| Compound | Symmetry | Method | Remark | Result |
|---|---|---|---|---|
| Rb2Ca2W3O12 | P212121 | hybrid DFT (HSE06) | - | calculated bandgap 6.41 eV |
| LiMgIrAl | P4/nmm, No. 129 | DFT (r2SCAN) | - | unscreened plasma frequency ω_p from the r²SCAN functional 6.42 eV; line resistivity at 8 nm linewidth and 300 K (square cross-section, r2SCAN) 16.9 uOhm cm; electrical resistivity due to phonon scattering at 77 K, calculated with Ziman's formula and the r2SCAN functional 1.13 uOhm cm; temperature coefficient of the phonon-limited resistivity at 300 K in r2SCAN 0.38 % per K; r2SCAN Drude scattering time τ at 300 K 15.8 fs; ρ_max/ρ_min over crystal directions in r2SCAN 1.22 |
| Sc7Zr3Si6 | P-62m, No. 189 | DFT (r2SCAN) | - | cell volume per atom 19.4 Å³ per atom |
| SrRu2Ge2 | I4/mmm | DFT (r2SCAN) | - | fraction of incident solar radiation absorbed by a flat surface 53 %; −ε_1/ε_2 at 633 nm 0.00; reflectivity at 633 nm 40 %; visible light transmission (VLT) at 10 nm film thickness 34 %; ΔR between polarizations at 633 nm 16 points; median-to-maximum ratio of the plasma frequencies along the three principal axes 1 |
| BaNF | C2/m | DFT (r2SCAN) | - | cell volume per atom 19.1 Å³ per atom |
| ZnGaSbTe | R3m, No. 160 | r2SCAN+rVV10 | - | lowest optical phonon frequency at Γ 43 cm-1; phonon ω_max 236 cm-1 |
| Li4B3C | P-3m1, No. 164 | r2SCAN+rVV10 | - | net magnetic moment μ 0.00 μB/atom |
| AgScTe2 | R-3m, No. 166 | r2SCAN, of the electrons alone, at long wavelengths | - | linear birefringence 0.299; optical index n 3.516 |
| Hf2NCl2 | P-3m1, No. 164 | r2SCAN+rVV10 | - | average basal-plane plasma frequency ω_pl 5.57 eV |
| Ho2ZnTiO6 | P21/c, No. 14 | hybrid DFT (HSE06) | 4f levels left out | calculated minimum direct energy gap 4.83 eV |
| 1T-SiTe2 | P-3m1 | r2SCAN+D4 | - | product of bulk resistivity and mean free path along the least favourable axis 103.2 10⁻¹⁶ Ω m²; average basal-plane plasma frequency ω_pl 3.98 eV |
| NaLiO | P4/nmm | the Bethe-Salpeter equation (on r2SCAN's bands) | - | E_b^BSE (lowest singlet exciton) 0.849 eV; energy of the first bright exciton relative to the lowest singlet exciton 0.000 meV; total oscillator strength density of the lowest-lying bright exciton 3.99 per nm³; singlet–triplet exchange splitting of the lowest exciton 148.5 meV |
| Pb2WO5 | C2/c | DFT (r2SCAN) | - | formation energy per atom -1.83 eV/atom |
| SrPd4B | Pnma, No. 62 | r2SCAN, from the optical spectrum | - | intraband plasma frequency 3.26 eV |
| Zr4C3N | Pm-3m, No. 221 | DFT (r2SCAN) | - | calculated bandgap 0.00 eV |
| Sc2Zr2MoTc7 | P3m1, No. 156 | DFT (r2SCAN) | - | formation energy per atom -0.32 eV/atom |
| Li5NCl2 | R-3m, No. 166 | r2SCAN+D4 | - | cell volume per atom 13.4 Å³ per atom |
| Cd7Se6Cl2 | P-4m2, No. 115 | r2SCAN+rVV10, averaged at 300 K | - | avg. m_h* 0.99 m₀ |
| ordered In0.25Ga0.75Se | Pm, No. 6 | r2SCAN+rVV10 | - | conduction-band effective mass 0.15 m₀ |
| LiSc3Zn8 | Pmmm | r2SCAN+rVV10 | - | formation energy per atom -0.32 eV/atom |
| ZnC2PH6Cl | P21/c, No. 14 | DD-r2SCANH with spin-orbit coupling | - | difference between the lowest direct and fundamental band gaps (E_dir − E_g) in DD-r2SCANH 0.00 eV |
| tetragonal strontium zirconium oxide | - | r2SCAN, averaged at 300 K | - | avg. m_h* 2.56 m₀ |
| LiSr2CuH6 | I4/mmm | DFT (r2SCAN) | - | ω_max(Γ) without LO-TO splitting 1230 cm-1 |
| rhombohedral caesium germanium bromide | - | HISS | - | calculated HISS band gap 1.74 eV; calculated HISS minimum direct gap minus fundamental gap 0.00 eV |